DFT results

Task: estimate the LDA result for InAlSe₃ (space group No. 36) (remark: doubtful: it includes the strain energy of another functional's geometry).
Answer: ΔEf -0.7 eV atom⁻¹

Q: What does r2SCAN+D3(BJ) give for PbSnZn₂Te₄ (space group No. 156) (remark: doubtful: it includes the strain energy of another functional's geometry)?
A: The ΔEf is -0.3 eV atom⁻¹.

Q: What does LDA give for CdSn₅Te₆ (space group No. 12) (remark: doubtful: it includes the strain energy of another functional's geometry)?
A: The ΔEf is -0.2 eV atom⁻¹.

Q: What does SOGGA give for Sn3In2Se6 (space group P-31m) (remark: doubtful: it includes the strain energy of another functional's geometry)?
A: The ΔEf is -0.4 eV atom⁻¹.

Q: What does PBEsol give for ZrAgAl (space group No. 74)?
A: The ΔEf is -0.3 eV atom⁻¹.

Q: What does HSE06 give for CaGeSeO6 (space group P312)?
A: The ΔEf is -1.7 eV atom⁻¹.

Task: estimate the r2SCAN+rVV10 result for ZrPt₃SSe₇ (space group No. 8).
Answer: ΔEf -0.7 eV atom⁻¹

Task: estimate the r2SCAN result for BiGaCl₆ (space group No. 148).
Answer: ΔEf -1.1 eV atom⁻¹